{"compound": "trigonal ZrTiNbN₃", "space_group": "#156", "method": "PET-OMAD-S (machine-learned potential)", "Voigt–Reuss–Hill shear modulus [GPa]": 130.9, "aggregate Young's modulus Y (VRH) [GPa]": 337.2, "elastic stiffness constant C11 [GPa]": 422.9, "elastic stiffness constant C12 [GPa]": 149.3, "elastic stiffness constant C13 [GPa]": 216.3, "elastic stiffness constant C33 [GPa]": 371.7}
{"compound": "orthorhombic TaWSiGe", "space_group": "#25", "system": "1:1 superlattice", "method": "MACE-MPA-0 (machine-learned potential)", "remark": "doubtful: it relaxed to a cell whose proportions differ from the given one's by over 8%", "Voigt–Reuss–Hill shear modulus [GPa]": 69.36, "aggregate Young's modulus Y (VRH) [GPa]": 184.2, "Poisson's ratio (Voigt–Reuss–Hill average)": 0.328, "isotropic aggregate VP [km/s]": 4.736, "transverse sound velocity vt of the polycrystalline aggregate [km/s]": 2.399, "θD^el [K]": 317.5}
{"compound": "tetragonal RbKCl₂", "space_group": "#123", "system": "2:2 superlattice", "method": "PET-OMAD-S (machine-learned potential)", "Voigt–Reuss–Hill shear modulus [GPa]": 10.71, "aggregate Young's modulus Y (VRH) [GPa]": 27.36, "Poisson's ratio (Voigt–Reuss–Hill average)": 0.277, "isotropic aggregate VP [km/s]": 3.446, "transverse sound velocity vt of the polycrystalline aggregate [km/s]": 1.914, "θD^el [K]": 209.6, "experiment": "K0.5Rb0.5Cl (alloy, rock salt, Fm-3m): shear modulus = 8.34 GPa (300 K, Hill average from single-crystal constants, resonance), Poisson's ratio = 0.288 (300 K, Hill average from single-crystal constants, resonance), longitudinal speed of sound = 3.393 km/s (300 K, Hill average from single-crystal constants, resonance), transverse speed of sound = 1.851 km/s (300 K, Hill average from single-crystal constants, resonance), Debye temperature = 191 K (300 K, from elastic constants, Hill average from single-crystal constants, resonance)"}
{"compound": "hexagonal FeNi₂", "space_group": "#187", "method": "EAM (force field)", "Voigt–Reuss–Hill shear modulus [GPa]": 54.44, "aggregate Young's modulus Y (VRH) [GPa]": 144.8, "elastic stiffness constant C11 [GPa]": 246.8, "elastic stiffness constant C12 [GPa]": 145.4, "elastic stiffness constant C13 [GPa]": 64.67, "elastic stiffness constant C33 [GPa]": 247.3}
{"compound": "Al2SbAs", "space_group": "P-4m2", "system": "1 + 1 superlattice", "method": "PET-OMAD-S (machine-learned potential)", "Voigt–Reuss–Hill shear modulus [GPa]": 32.60, "aggregate Young's modulus Y (VRH) [GPa]": 82.31}
{"compound": "orthorhombic Cd₂MgZnTe₄", "space_group": "#17", "system": "2:2 superlattice", "method": "PET-OMat-S (machine-learned potential)", "Voigt–Reuss–Hill shear modulus [GPa]": 14.85, "aggregate Young's modulus Y (VRH) [GPa]": 39.20}
{"compound": "tetragonal NiAgCu₂", "space_group": "#139", "method": "EAM (force field)", "Voigt–Reuss–Hill shear modulus [GPa]": 20.65, "aggregate Young's modulus Y (VRH) [GPa]": 58.40, "elastic stiffness constant C11 [GPa]": 123.7, "elastic stiffness constant C12 [GPa]": 102.7, "elastic stiffness constant C13 [GPa]": 111.7, "elastic stiffness constant C33 [GPa]": 124.8}
{"compound": "monoclinic PtNiGeSi", "space_group": "#6", "method": "MACE-MPA-0 (machine-learned potential)", "Voigt–Reuss–Hill shear modulus [GPa]": 61.41, "aggregate Young's modulus Y (VRH) [GPa]": 162.4}
{"compound": "Ir4Pd3Au3", "space_group": "Pmmm", "system": "1 + 1 superlattice", "method": "MACE-MPA-0 (machine-learned potential)", "Voigt–Reuss–Hill shear modulus [GPa]": 69.29, "aggregate Young's modulus Y (VRH) [GPa]": 187.1}
{"compound": "Hf2SnSiO8", "space_group": "P-1", "system": "1 + 1 superlattice", "method": "SevenNet-l3i5+D3(BJ) (machine-learned potential)", "Voigt–Reuss–Hill shear modulus [GPa]": 104.9, "aggregate Young's modulus Y (VRH) [GPa]": 270.3, "highest Γ-point phonon frequency of the simulation cell [cm⁻¹]": 804.5, "Poisson's ratio (Voigt–Reuss–Hill average)": 0.288, "isotropic aggregate VP [km/s]": 6.726, "transverse sound velocity vt of the polycrystalline aggregate [km/s]": 3.669}
{"compound": "orthorhombic In₂Al₂AsPSb₂", "space_group": "#25", "system": "1:1 superlattice", "method": "PET-MAD-S 1.6 (machine-learned potential)", "Voigt–Reuss–Hill shear modulus [GPa]": 26.97, "aggregate Young's modulus Y (VRH) [GPa]": 69.68}
{"compound": "tetragonal Fe₂CoRhN", "space_group": "#123", "system": "1:1 superlattice", "method": "SevenNet-0 (machine-learned potential)", "Voigt–Reuss–Hill shear modulus [GPa]": 43.87, "aggregate Young's modulus Y (VRH) [GPa]": 121.2, "elastic stiffness constant C11 [GPa]": 240.2, "elastic stiffness constant C12 [GPa]": 104.7, "elastic stiffness constant C13 [GPa]": 130.9, "elastic stiffness constant C33 [GPa]": 356.6}
{"compound": "orthorhombic LiLaCdSbAs", "space_group": "#47", "system": "1:1 superlattice", "method": "PET-OMAD-S (machine-learned potential)", "Voigt–Reuss–Hill shear modulus [GPa]": 22.23, "aggregate Young's modulus Y (VRH) [GPa]": 58.35, "Poisson's ratio (Voigt–Reuss–Hill average)": 0.312, "isotropic aggregate VP [km/s]": 3.547, "transverse sound velocity vt of the polycrystalline aggregate [km/s]": 1.853, "θD^el [K]": 216.0}
{"compound": "V2GaP", "space_group": "P63/mmc", "method": "PET-MAD-S 1.6 (machine-learned potential)", "Voigt–Reuss–Hill shear modulus [GPa]": 78.77, "aggregate Young's modulus Y (VRH) [GPa]": 198.4, "elastic stiffness constant C11 [GPa]": 222.2, "elastic stiffness constant C12 [GPa]": 91.66, "elastic stiffness constant C13 [GPa]": 109.6, "elastic stiffness constant C33 [GPa]": 175.8}
{"compound": "monoclinic Cu₂OSe", "space_group": "#5", "method": "MACE-MPA-0 (machine-learned potential)", "remark": "doubtful", "Voigt–Reuss–Hill shear modulus [GPa]": 9.35, "aggregate Young's modulus Y (VRH) [GPa]": 26.95, "Poisson's ratio (Voigt–Reuss–Hill average)": 0.442, "isotropic aggregate VP [km/s]": 3.856, "transverse sound velocity vt of the polycrystalline aggregate [km/s]": 1.248, "θD^el [K]": 170.2}
{"compound": "monoclinic Ni₃Sn₂Sb₂", "space_group": "#8", "method": "PET-OMat-S (machine-learned potential)", "Voigt–Reuss–Hill shear modulus [GPa]": 41.15, "aggregate Young's modulus Y (VRH) [GPa]": 108.3, "highest Γ-point phonon frequency of the simulation cell [cm⁻¹]": 237.3, "Poisson's ratio (Voigt–Reuss–Hill average)": 0.316, "isotropic aggregate VP [km/s]": 4.256, "transverse sound velocity vt of the polycrystalline aggregate [km/s]": 2.208}
{"compound": "zinc blende SiGe", "system": "1:1 superlattice", "method": "DFT (PBE)", "Voigt–Reuss–Hill shear modulus [GPa]": 55.30, "aggregate Young's modulus Y (VRH) [GPa]": 133.1}
{"compound": "monoclinic Ta₂W₂GeSi₇", "space_group": "#6", "system": "2:2 superlattice", "method": "SevenNet-l3i5 (machine-learned potential)", "Voigt–Reuss–Hill shear modulus [GPa]": 92.23, "aggregate Young's modulus Y (VRH) [GPa]": 243.5, "Poisson's ratio (Voigt–Reuss–Hill average)": 0.320, "isotropic aggregate VP [km/s]": 6.010, "transverse sound velocity vt of the polycrystalline aggregate [km/s]": 3.092, "θD^el [K]": 424.4}
{"compound": "rhombohedral Li₂NbBiO₆", "space_group": "#148", "system": "1:1 superlattice", "method": "SevenNet-0 (machine-learned potential)", "Voigt–Reuss–Hill shear modulus [GPa]": 57.96, "aggregate Young's modulus Y (VRH) [GPa]": 144.0, "highest Γ-point phonon frequency of the simulation cell [cm⁻¹]": 694.8, "Poisson's ratio (Voigt–Reuss–Hill average)": 0.242, "isotropic aggregate VP [km/s]": 5.413, "transverse sound velocity vt of the polycrystalline aggregate [km/s]": 3.156}
{"compound": "tetragonal In₄P₂SbAs", "space_group": "#115", "system": "1:1 superlattice", "method": "PET-OMat-S (machine-learned potential)", "Voigt–Reuss–Hill shear modulus [GPa]": 24.71, "aggregate Young's modulus Y (VRH) [GPa]": 63.20, "elastic stiffness constant C11 [GPa]": 85.25, "elastic stiffness constant C12 [GPa]": 19.91, "elastic stiffness constant C13 [GPa]": 37.36, "elastic stiffness constant C33 [GPa]": 69.01}
{"compound": "tetragonal Ti₂Pt₂SiGe", "space_group": "#115", "system": "1:1 superlattice", "method": "PET-OMAD-S+D3(BJ) (machine-learned potential)", "Voigt–Reuss–Hill shear modulus [GPa]": 67.34, "aggregate Young's modulus Y (VRH) [GPa]": 179.8, "Poisson's ratio (Voigt–Reuss–Hill average)": 0.335, "isotropic aggregate VP [km/s]": 5.245, "transverse sound velocity vt of the polycrystalline aggregate [km/s]": 2.611, "θD^el [K]": 343.1}
{"compound": "trigonal Zr₃Nb₃Hg₂", "space_group": "#150", "system": "3:3 superlattice", "method": "SevenNet-0 (machine-learned potential)", "Voigt–Reuss–Hill shear modulus [GPa]": 25.04, "aggregate Young's modulus Y (VRH) [GPa]": 69.88, "Poisson's ratio (Voigt–Reuss–Hill average)": 0.396, "isotropic aggregate VP [km/s]": 3.861, "transverse sound velocity vt of the polycrystalline aggregate [km/s]": 1.605, "θD^el [K]": 198.0}
{"compound": "monoclinic PdPtGe₂", "space_group": "#14", "system": "2:2 superlattice", "method": "MACE-MPA-0 (machine-learned potential)", "Voigt–Reuss–Hill shear modulus [GPa]": 42.65, "aggregate Young's modulus Y (VRH) [GPa]": 115.2}